Simulation summary

Compound  Space group  System  Functional  Remark  Result  experimental value
PdAu3Sn6  P3m1  -2.4% biaxial strain in the (0001) plane, other dimensions held  TASK  doubtful: the average over energy may be far from the value at the Fermi level itself, and can even change the other way  mean density of states in a window of roughly ±0.2 eV centred on E$_F$ 0.354 states/eV per atom  -
MnFe$_2$Ge$_3$  Cmmm  -  r²SCAN+rVV10  -  mean density of states in a window of roughly ±0.2 eV centred on E$_F$ 0.502 states/eV per atom; DOS spin polarization near E$_F$ 29.82 %; highest spin moment of any atom 2.688 Bohr magnetons  -
InN  F-43m  at 5 GPa  B3LYP  -  computed electronic band gap 0.9 eV  InN (zincblende, F-43m) at ambient pressure: band gap 0.61 eV (direct)
Mg$_3$WN$_4$  C2/m  under biaxial strain of +0.5% in the (001) plane  r2SCAN meta-GGA  -  mean atomic volume 12 Å³ per atom  -
SiO$_2$  P6$_3$22  uniaxial [11-20] strain of -1.6%  TASK  -  absorption edge at α = 10 μm⁻¹ 10.84 eV; reflectance at 589 nm 2.442 %; n(589 nm) 1.370; optical extinction coefficient at a wavelength of 589 nm 0.000; n(193 nm) 1.426; optical extinction coefficient at a wavelength of 193 nm 0.000  unstrained SiO2 (quartz, P3121): refractive index 1.543 (single crystal, at 755 nm)
Mg$_4$SnTe$_5$  Imm2  -  HSE06 hybrid DFT  -  computed electronic band gap 1.7 eV  -
MnGa$_2$Al$_6$  P-62m  P-62m site ordering, fraction of unlike pairs = 0%  r2SCAN meta-GGA  -  mean atomic volume 15 Å³ per atom  -
HfZr$_2$S$_3$Te$_3$  Cm  at a pressure of 6 GPa  r²SCAN+D3(BJ)  -  mean density of states in a window of roughly ±0.2 eV centred on E$_F$ 0.168 states/eV per atom  -
LaPtPO  P4/nmm  -  DFT (PBEsol)  -  mean atomic volume 17 Å³ per atom  -
SbOBr  P4/nmm  -  rev-vdW-DF2  -  hole effective mass m$_h$* harmonically averaged over directions 0.766 m_e  -
MnRu$_2$Co$_3$  C2/m  cell parameters taken from MnFe$_2$Co$_3$  r2SCAN meta-GGA  -  magnetic moment per atom 1.8 Bohr magnetons per atom  -
NbSBr$_2$  C2  -  MACE-MPA-0+D3(BJ) (machine-learned potential)  -  formation energy -1.0 eV atom⁻¹  -
MgFe$_2$O$_4$  Fd-3m  -  HSE06 hybrid DFT  not the ground state  magnetic moment per atom 1.4 Bohr magnetons per atom  saturation moment per atom 0.157 μB (spinel, 0 K)
VCu$_7$  Fm-3m  -  DFT-LDA  -  mean density of states in a window of roughly ±0.2 eV centred on E$_F$ 0.702 states/eV per atom; DOS spin polarization near E$_F$ 31.06 %; highest spin moment of any atom 1.870 Bohr magnetons  -
Fe$_3$PdNi$_{12}$  P4/mmm  -  DFT (PBEsol)  -  mean atomic volume 11 Å³ per atom  -
Ni$_3$Ga  I4/mmm  -  DFT (PBEsol)  -  mean density of states in a window of roughly ±0.2 eV centred on E$_F$ 1.311 states/eV per atom; avg. Fermi velocity v$_F$ 1.807 10⁵ m/s  -
Fe$_5$Ir  Amm2  +0.75% [100]/[001] shear strain  HSEsol  doubtful  highest spin moment of any atom 3.031 Bohr magnetons  -
W₂MoHfSi₄  Pmmm  -  HSE06 hybrid DFT  -  mean density of states in a window of roughly ±0.2 eV centred on E$_F$ 0.437 states/eV per atom  -
Ti$_3$Sb$_4$  I4/mmm  -  HSE06 hybrid DFT  -  mean density of states in a window of roughly ±0.2 eV centred on E$_F$ 0.399 states/eV per atom  -
ordered InP$_{0.25}$As$_{0.25}$Sb$_{0.5}$  Aem2  at a pressure of 1 GPa  HSE06 hybrid DFT  -  computed min. direct gap 0.439 eV  -
Zn$_2$OCl$_2$  Fddd  uniaxial [001] strain of +1%  HSE06 hybrid DFT  -  lattice parameter along the a axis 6.581 Å; lattice parameter b 9.966 Å; unit-cell edge length c 10.63 Å; ρ 4.147 g/cm3; mean nearest-neighbour distance 2.177 Å; shortest Cl nearest-neighbour distance 2.444 Å  -
WPt2Co  Cmcm  -  AM05  doubtful: it includes the strain energy of another functional's geometry  formation energy -0.2 eV atom⁻¹  -
Cu$_2$InSn  Pmmn  initial space group P21/m  r2SCAN meta-GGA  -  mean density of states in a window of roughly ±0.2 eV centred on E$_F$ 0.326 states/eV per atom; relative energy E$_{rel}$ (reference: Pmmn structure) 0.00 meV/atom  -
ordered W$_{0.5}$Mo$_{0.5}$Se$_2$  Amm2  -  rev-vdW-DF2  -  configurational energy relative to the ordered P-6m2 structure containing 0% unlike pairs -1.091 meV/atom  -
Zr$_2$FeZn$_3$  P6$_3$/mmc  -  SOGGA11  -  formation energy -0.2 eV atom⁻¹  -
TaCo  Pmma  -  r²SCAN+rVV10  -  mean density of states in a window of roughly ±0.4 eV centred on E$_F$ 0.995 states/eV per atom  -
Sr$_2$CoB$_2$O$_6$  C2/m  under biaxial strain of +3% in the (001) plane  HSE06 hybrid DFT  -  magnetic moment per atom 0.3 Bohr magnetons per atom  -
AgCuSc₂Te₄  Ima2  -  PET-MAD-S 1.6 (machine-learned potential)  -  lowest optical-branch frequency at the BZ center (negative for an imaginary mode) 44.33 1/cm  -
ZrSnPtS$_6$  P3m1  -  rev-vdW-DF2  -  computed electronic band gap 0.5 eV  -
ordered Hf$_{0.8}$Ti$_{0.2}$C  R-3m  cell parameters taken from Ta$_4$TiC$_5$  HSE06 hybrid DFT  -  mean density of states in a window of roughly ±0.2 eV centred on E$_F$ 0.101 states/eV per atom  -
ordered Si$_{0.25}$Ge$_{0.75}$  P-4m2  -  DFT-LDA  -  computed electronic band gap 0.2 eV  -
ordered ZrFe$_4$Si$_{0.5}$Ge$_{1.5}$  Amm2  spin-restricted  DFT-LDA  doubtful: it includes the strain energy of another functional's geometry  E − E$_{FM}$ (reference started ferromagnetic) -182.1 meV per Fe atom  -